First-principles data

1. WRuB4 in P-6m2: r2SCAN (remark: metallic, and in good metals electrons carry most of the heat) bulk over shear modulus 1.41, longitudinal sound speed 7.87 km/s, transverse sound speed 4.75 km/s, mean sound speed 5.25 km/s, Debye temperature 747 K, minimum lattice thermal conductivity 2.2 W/(m K)